compound  space group  system  functional  largest spin moment on one atom [μB]
NiCeAs  P63/mmc, No. 194  (11-20) face, 4.0 Å film  PBEsol  0.779